Simulation summary

* Cs3Cu8Se6 (space group C2/m), r2SCAN structure, axes b < c < a: r²SCAN + spin-orbit coupling ρλ (constant λ, from direction-averaged σ) 61.4 ×10⁻¹⁶ Ω m²
* amorphous In2O3, O atom (bonded to 4 In; 3.28 Å from the defect) at an O vacancy holding two H (charge 0; as two H on metals; the missing O was bonded to 4 In; nearest metals In at 2.1 Å, In at 2.4 Å, In at 2.7 Å, In at 2.8 Å and In at 3.5 Å): r2SCAN (remark: such values missed their lab check; a learned potential made the glass; includes a lasting rearrangement of the glass) C_Q (e²qQ/h) of ¹⁷O -2.18 MHz, quadrupolar asymmetry 0.48
* unsupported ultrathin film of rutile-phase SnO2 (P42/mnm) consisting of 3 cation planes parallel to (001), bare: r²SCAN+rVV10 (remark: not checked against measurements) cation layer 1 effective coordination number (layers numbered from the surface, mean of top and bottom) 3.9, cation layer 2 effective coordination number (layers numbered from the surface, mean of top and bottom) 5.5
* NbB2 (space group P6/mmm), vacancy-assisted Co migration, on Nb's site, paired with a vacancy of Nb: PBEsol on r²SCAN geometries (remark: the same calculation in r2SCAN missed its lab check; an upper bound; a lower path may be missing) activation energy for diffusion with a frozen-in vacancy concentration 4.98 eV
* interstitial S at an asymmetric Σ75 (3 -4 0)/(2 -11 10) GB in fcc Cu, 52.2°, site ranked 3 of 62 from the most stable by a learned potential, 1.04 solute atoms per nm²: PBEsol + Landauer transport (remark: the same calculation in r2SCAN missed its lab check on pure metals' clean boundaries) solute contribution to the specific grain boundary resistance 0.097 fΩ m², Sharvin-corrected specific resistance 0.292 fΩ m², 1 − T̄ (T̄ = mean electron transmission probability) 25.4 %, areal Landauer conductance 0.8716 ×10¹⁵ S/m²
* single gas-phase pair of neutral Ar and Zn atoms, lowest electronic state found, relative to the separate atoms: scalar-relativistic Hartree-Fock (remark: not checked against measurements) two-body interaction energy at 3 Å separation 0.296 eV, two-body interaction energy at 3.25 Å separation 0.166 eV, two-body interaction energy at 3.5 Å separation 0.092 eV
* quartz (SiO2) (space group P3_221), vanadium replacing Si, charge 0, spin 1/2, about C2 symmetry, nucleus: O with 1 Si at 1.61 Å and 1 V at 1.77 Å, 1.77 Å from the atom with the most spin, mean of 2 alike: DD-PBE0 on HSE06 geometries isotropic hyperfine interaction with the oxygen-17 nucleus 4.62 MHz, b(¹⁷O) in A∥ = a + 2b -6.18 MHz, ¹⁷O C_Q -3.75 MHz, Voronoi spin population of the atom 0.018 electrons
* amorphous Ga-Zn-O with Ga:Zn = 2:1, Ga atom (neighbours O at 1.79, 1.85, 1.88 and 1.90 Å; nearest metal Zn at 3.05 Å; 7.38 Å from the defect) at an O vacancy holding one H (charge 0; as H on metal; the missing O was bonded to 2 Ga and 2 Zn; nearest metals Zn at 1.7 Å, Ga at 2.1 Å, Zn at 2.4 Å, Ga at 2.5 Å and Ga at 3.5 Å): r2SCAN (remark: a learned potential made the glass; this form is never the stable one in HSE06) atomic s spin population ρ_s in the PAW sphere 0.005 electrons, p component of the local spin magnetization in the PAW sphere 0.004 electrons, d-orbital spin population in the atom's PAW sphere 0.002 electrons
* C–O bond scission of adsorbed CO to C* and O* on Mo(110): rev-vdW-DF2 (remark: this method missed its lab check) activation barrier relative to the adsorbed reactant 0.83 eV, E_TS relative to the gas-phase reactant -1.14 eV
* O_3≡Si• defect near the interface of SiO2 on the polar faces of 4H-SiC, 4.6 Å into the amorphous SiO2 from interface 1, the Si face, (0001), of 4H-SiC against SiO2, total charge 0, reaction: Si-Cl + H2O → Si-OH + HCl: r²SCAN+rVV10 (remark: one path at one site in one model; an end point may not be fully relaxed; a higher saddle may be missing; not checked against measurements) forward activation energy 1.32 eV
* gas-phase reaction SiH2Me2 + NH3 → SiH2Me(NH2) + CH4: ωB97M(2)//PBE0-D3(BJ) enthalpy of reaction at 298 K -52.1 kJ mol⁻¹
* dissociative electron ionisation of isolated SnH2(OH) (products: SnH2, OH⁺, 2 e⁻): r²SCAN-D4//ωB97X-D3(BJ) (remark: not checked against measurements) 0 K thermochemical limit for the reaction 15.85 eV
* Cl at the asymmetric 104° grain boundary (2 -3 5)/(-1 0 -1) in MnP-type NiSi, lowest arrangement found, 3.16 solute atoms per nm²: r2SCAN (remark: the solute changed the boundary's structure; a lower structure may exist) shortest Cl–Si interatomic distance 2.08 angstrom, mean net atomic charge of the Cl solutes from Bader analysis -0.64 e, mean volume of the Voronoi polyhedra centred on solute chlorine atoms 20.2 Å3
* SiMe2(NMe2)2 adsorbed on bare θ-TaN(0001), ending in Ta, coverage 1.12 per nm², intact: rev-vdW-DF2 (remark: the surface is metastable, as it has a lower form; at best metastable, as a reacted form is lower in r2SCAN+rVV10) length of the shortest adsorbate-to-surface N-Ta bond 2.26 angstrom
* bare NiAl(110) versus amorphous SiO2 with 4.1 OH per nm², initial uptake of HfCl4 after the inhibitor aniline (100 Pa; a layer with a one-molecule gap in each cell wherever it stays), precursor at 10 Pa: transition-state theory on rev-vdW-DF2//r²SCAN+rVV10 (no better than guessing on published processes) (remark: this method missed its lab check on sticking probabilities; first steps on ideal surfaces, not a film's selectivity; one patch of a glass that a learned potential made; the limits are for a further step that takes 1 s or no time; the slab has a lower form; this approach missed its lab check on selectivity; uptake on NiAl(110) is rough) lower bound of log10 of the NiAl(110)-to-SiO2 uptake-rate ratio at 150 °C -12.6, lower bound of log10 of the NiAl(110)-to-SiO2 uptake-rate ratio at 250 °C -7.3, lower bound of log10 of the NiAl(110)-to-SiO2 uptake-rate ratio at 350 °C -8.1, upper limit of log10 of the uptake rate on NiAl(110) over that on SiO2 at 150 °C -4.1, upper limit of log10 of the uptake rate on NiAl(110) over that on SiO2 at 250 °C 0.4, upper limit of log10 of the uptake rate on NiAl(110) over that on SiO2 at 350 °C 1.0
* gas-phase ion-pair formation e⁻ + n-C3F7 → CF3CF2CF⁺ (rearranged) + F⁻ + e⁻, parent molecule: heptafluoropropyl radical: ωB97M-V//ωB97X-D3(BJ) (remark: not checked against measurements) 0 K thermochemical limit for the reaction 10.48 eV